r²SCAN predicts that a rhombohedral RuIr₂Zn₉(0001) slab in R-3m, No. 166 has a work function of 4.73 eV.
r²SCAN gives a hexagonal LuCuO₂(21-30) slab in P6₃/mmc, No. 194 a surface energy of 1.12 J/m2.